{"compound": "Te3Cl2", "space_group": "P21/c", "method": "r²SCAN+rVV10", "energy separation ΔE to the next valence band [eV]": 0.00}